Calculated properties

DyCsTe₂ (0001) (space group R3̄m, #166) was studied in r²SCAN, where its surface energy σ equals 0.36 J/m^2.
Ba₆Mo₅O₂₄As (001) (space group P1̄, #2) was studied in r²SCAN, where its energy of adsorption E_ad of H bound to an anion equals -2.65 eV.
Cr₄LiN₅ (311̄) (space group C2/m, #12) was studied in r²SCAN, where its work function Φ equals 4.39 eV.
Sn₅PdSr₁₂O₂₄ (001) (space group P1̄, #2) was studied in r²SCAN, where its IP equals 4.06 eV.